First-principles data

ScHfAu4 (P4/mmm, #123)
functional: r2SCAN+D3(BJ)
E_form: -0.78 eV per atom